Zr2PtGeSi (C2/m) by r²SCAN → volume 17.5 A^3/atom
ordered PbS0.25Te0.75 (#12) by DFT-LDA → volume 30.0 A^3/atom
InCs2Br5 (#123) by GGA-PBEsol → volume 39.8 A^3/atom
AuAsTe (#12) by PET-MAD-S 1.6 (machine-learned potential) → volume 24.5 A^3/atom
In2GaAl2BAs6 (Cm) by r²SCAN → volume 22.8 A^3/atom
RbSc5Te2Se6 (Cm) by PET-OMat-S (machine-learned potential) → volume 28.1 A^3/atom
ReRa2AgS5O (#107) by OFR2 → volume 22.4 A^3/atom
SnCu2Te3 (#44) by r²SCAN+SOC → volume 28.8 A^3/atom